alpha-quartz SiO2 [P3_221, trigonal], Hg incorporated on the Si sublattice, μ_tot(q = 0) = 0 μB, μ_tot(q = -1) = 1 μB, q = -1 in a metastable atomic configuration by DFT (r2SCAN) (remark: this method missed its lab check) → acceptor ionization energy (0/-) 1.88 eV, acceptor level (0/-) below Ec 4.73 eV
interstitial O2 molecule in amorphous In-Ga-Zn oxide (In:Ga:Zn = 5:1:3), at a site beside a void where it rests at charge 0 as a triplet O2 molecule, with O bonded to Zn at 2.47 Å, In at 2.64 Å, and O bonded to Zn at 2.40 Å, Fermi level at the conduction band minimum, against O2 gas by DFT (r2SCAN) (remark: a learned potential made the glass; not checked against measurements, and a related check on crystals missed; without dispersion; one site in one model) → E_form, charge state 0 1.26 eV
Mo(CO)6 adsorbed on Si(100)-(2×1), with one H on each dimer atom, coverage 0.85 per nm², intact by RPA+rSE@PBEsol//r²SCAN+rVV10 (remark: not checked against measurements) → energy of adsorption, negative when adsorption is favorable -0.43 eV
gaseous SnF2Br2, name: dibromodifluorotin by ωB97X-D3(BJ) → distance from the tin centre to a ligand fluorine atom 1.892 Å, distance from the tin centre to a ligand bromine atom 2.402 Å, Br–Sn–Br interatomic angle 115 degrees, Br-Sn-F bond angle 109 degrees, F–Sn–F interatomic angle 105 degrees
an isolated pair of neutral Na and As atoms, lowest electronic state found, head-on collision, by centre-of-mass energy by scalar-relativistic r²SCAN (remark: not checked against measurements) → r_min at 1 eV 1.992 Å, r_min at 3 eV 1.797 Å, r_min at 10 eV 1.472 Å, r_min at 30 eV 1.159 Å, r_min at 100 eV 0.885 Å, r_min at 300 eV 0.671 Å
hydroxylated monoclinic HfO2(-111), with 2.3 terminal OH and 2.3 bridging OH per nm², C atom (bonded to O and Mo; one of 5 alike) of intact adsorbed Mo(CO)6, coverage 0.76 per nm² by r²SCAN ΔSCF on r²SCAN+rVV10 geometries (remark: not checked against measurements; a bond of the surface opens) → core-level C 1s binding-energy shift (relative to C bonded to O and Mo in gaseous hexacarbonylmolybdenum) -1.73 eV, initial-state part of the C 1s shift (relative to C bonded to O and Mo in gaseous hexacarbonylmolybdenum) -0.23 eV, final-state (screening) part of the C 1s shift (relative to C bonded to O and Mo in gaseous hexacarbonylmolybdenum) -1.50 eV
amorphous In-Zn oxide (In:Zn = 1:3), Zn atom (bonded to 4 O at 1.91 to 1.99 Å), defect-free, quenched sample 1 by r²SCAN with semicore states (remark: such values missed their lab check; a learned potential made the glass) → C_Q(⁶⁷Zn) -11.3 MHz
bare W(110), tetrakis(dimethylamido)hafnium adsorbed on a full inhibitor layer of (diethylamino)trimethylsilane (bound by SiMe3(NEt2) → SiC7H18N* + ½ H2; 2.0 per nm²), 1.48 nm² cell by r²SCAN+rVV10 (remark: not checked against measurements) → adsorption energy of the intact molecule, negative when bound -0.84 eV
monoclinic ZrO2, complex of Nb incorporated on the Zr sublattice and a H interstitial, charge -1, C1 symmetry, atom: the defect's H, with 1 Nb, 3 O and 1 Zr as neighbours by DFT (r2SCAN) → maximum eigenvalue of the atom's 3×3 on-site Hessian block (all other atoms frozen) 11.0 eV/Å², middle eigenvalue of the on-site force-constant matrix with all other atoms held fixed 5.32 eV/Å², on-site IFC (softest axis, other atoms fixed) 3.03 eV/Å², ΔZPE (H − D, harmonic approximation) 68 meV
ordered In0.75Al0.25As [P-43m, cubic], C incorporated on the Al sublattice, atomically ordered alloy, growth limit most favourable to defect formation, carbon and aluminum chemical potentials of 0 and -1.22 eV, respectively, measured from the elements by r²SCAN+rVV10 with HSE06 band edges (remark: not checked against measurements) → defect formation energy ΔHD,q (q = +1, EF = EV) 3.55 eV, defect formation energy ΔHD,q (q = 0, EF = EV) 4.52 eV, defect formation energy ΔHD,q (q = -1, EF = EV) 5.77 eV, formation energy (EF = Eg/2) 4.07 eV
amorphous In-Zn oxide (In:Zn = 1:1), O atom (bonded to 2 In and 2 Zn at 2.01 to 2.31 Å), defect-free, quenched sample 3 by DFT (r2SCAN) (remark: such values missed their lab check; a learned potential made the glass) → NQCC C_Q for ¹⁷O -1.77 MHz, asymmetry parameter η of the electric field gradient tensor 0.68
polar orthorhombic (Pca21) Hf0.5Zr0.5O2 with Ce on 12.5% of the cation sites, stress-free, one quasi-random Hf14Zr14Ce4O64 cell by r²SCAN+rVV10 → mean strain-clamped static permittivity, electronic plus ionic 25.5, static k value along the long a-axis at fixed strain 22.0, static dielectric constant along b at fixed strain 26.8, clamped static relative permittivity along the polar axis c 27.7
parallel-plate capacitor of wurtzite-type AlN(0001) with both Rh(111) plates grounded, 8-cation-layer monodomain film, abrupt interfaces, face-centered cubic rhodium strained to match, polarization pointing from the first layer to the last by r²SCAN+rVV10 (remark: not checked against measurements) → LDOS at EF (cation plane 7) 0.0065 per eV per cation, LDOS at EF (cation plane 8) 0.017 per eV per cation
ScCl2(C2H4)⁻ formation by electron attachment to gas-phase ScCl3(C2H4) with loss of a neutral chlorine atom by ωB97M-V//ωB97X-D3(BJ) (remark: not checked against measurements) → thermochemical threshold at 0 K 2.53 eV
free-standing (100) film of 2 cation layers cut from body-centred tetragonal (P42/mnm) GaN, indexed with a = 5.5 Å, b = 5.5 Å, c = 3.2 Å, no adsorbates by one-shot HSE06 on r²SCAN+rVV10 orbitals and geometries (remark: not checked against measurements; the k-mesh can miss a band edge) → χ (bulk CBM, two-surface average) 3.08 eV
gas-phase reaction TaF4(hmds) → TaF4 + hmds, hmds: bis(trimethylsilyl)amido by a collision-limit estimate on PBE0-D3(BJ) (remark: not checked against measurements) → common logarithm of an upper bound on the high-pressure-limit rate constant in s⁻¹ at 200 °C -25.7, common logarithm of an upper bound on the high-pressure-limit rate constant in s⁻¹ at 300 °C -17.5, common logarithm of an upper bound on the high-pressure-limit rate constant in s⁻¹ at 400 °C -11.7
TiP-type HfAs, at the r2SCAN equilibrium geometry by r²SCAN + spin-orbit coupling + Boltzmann transport with a constant mean free path (remark: the same calculation in r2SCAN missed its lab check) → low-field ordinary Hall constant at 295 K for a field applied along the a direction (positive if hole-like) -19.1 ×10⁻¹⁰ m³/C, normal Hall coefficient at 295 K in a weak magnetic field parallel to c (negative for n-type conduction) -8.17 ×10⁻¹⁰ m³/C, 295 K ordinary Hall coeff. (low field, avg. over directions, − for electrons, + for holes) -15.5 ×10⁻¹⁰ m³/C
the reaction AlFI2* → AlI2* + F* on Al/Ni-terminated NiAl(110) by harmonic transition-state theory on r²SCAN+rVV10//rev-vdW-DF2 (remark: the same calculation in rev-vdW-DF2 missed its lab check on barriers; a bond is so stretched that an adsorbate may be little more than its pieces) → log10 k_fwd (s⁻¹) at 200 °C 1.7, log10 k_fwd (s⁻¹) at 300 °C 3.7, log10 k_fwd (s⁻¹) at 400 °C 5.1
HN(CH3)2(ads) → CH3NHCH2(ads) + H(ads) on CoAl(110) with mixed Al/Co termination by harmonic transition-state theory on r²SCAN+rVV10//rev-vdW-DF2 (remark: the same calculation in rev-vdW-DF2 missed its lab check on barriers; the slab's lower magnetic state isn't used) → log10 k_fwd (s⁻¹) at 200 °C 7.6, log10 k_fwd (s⁻¹) at 300 °C 8.5, log10 k_fwd (s⁻¹) at 400 °C 9.2, log10(k_rev/s⁻¹) at 300 °C, per site at unit coverages 3.5, log10 γ at 300 °C, γ = reaction probability per gas-surface collision 0.0
unsupported w-ZnO(11-20) film (P6_3mc, 6 cation layers), adsorbate-free by r²SCAN+rVV10 (remark: not checked against measurements) → average bond length of 3-fold coordinated surface O 1.89 Å, mean Bader charge qB of μ_3-O at the surface -1.21 e
the reaction SiH3F* → SiH3* + F* on Mo(111) by rev-vdW-DF2 (remark: not checked against measurements) → reaction energy E_rxn, non-interacting separate adsorbates -1.49 eV
Au [Fm-3m], Cd on Au's site at the intrinsic stacking fault on (111), relative to its site in the bulk by PBEsol on rescaled r²SCAN geometries (VASP) (remark: not checked against measurements) → segregation energy in a hexagonally stacked layer 1.2 Å from the fault centre -0.054 eV, relative energy of the site with local cubic stacking at a distance of 3.6 Å from the middle of the fault -0.029 eV
4H-SiC [P63mc], B on C's site next to interstitial O, 4H polytype, charge 0, spin 1/2, on the hexagonal site of C, about Cs symmetry, nucleus: Si with 3 C at 1.87 to 1.89 Å and 1 B at 1.89 Å, 1.89 Å from the atom with the most spin, mean of 2 alike by r²SCAN on HSE06 geometries (remark: this charge is never the stable one; the isotropic part lacks core polarization) → ²⁹Si Fermi contact term 22.4 MHz, ²⁹Si anisotropic hyperfine parameter b (with A∥ = a + 2b) 1.17 MHz
Ru(0001), with a quarter layer of O in hcp hollows (2×2), surface Ru atom (bonded to O and 9 Ru, and to 2 C of the adsorbate; 0.9 Å below the adsorbate-free surface's top heavy atom) beside reacted RuCpEt(CO)2 (split into C7H5O2Ru (on Ru) and C2H5 (on Ru)), coverage 0.99 per nm² by RPBE ΔSCF on r²SCAN+rVV10 geometries (remark: its lab check passed, but had no case like this; other products may be lower) → ruthenium 3d5/2 electron binding energy below the Fermi level after calibration against a single experimental peak 280.28 eV, Ru 3d5/2 core-level shift with respect to the substrate line 0.28 eV